Computed values

- GdIn15Ge8Te48 (P1): r2SCAN+rVV10 mass density 6.14 g cm⁻³, signed distance to the hull of all other phases (positive above) 73 meV per atom, cohesive energy 2.97 eV/atom
- V5O12 (C2): r2SCAN+U bulk modulus K 116 GPa
- La2RuRhGe2 (P-4m2): r2SCAN shear modulus μ 40 GPa, modulus of elasticity 100 GPa
- Ru2HfSi (Fm-3m): r2SCAN E_f -0.86 eV/atom